Computed values

Task: estimate the DD-RSH-CAM result for a Ta interstitial in diamond-cubic germanium (space group Fd-3m, #227).
Answer: nearest-neighbour Ta–Ge distance, charge state +2 2.51 Å, nearest-neighbour Ta–Ge distance, charge state +1 2.50 Å and nearest-neighbour Ta–Ge distance, charge state 0 2.50 Å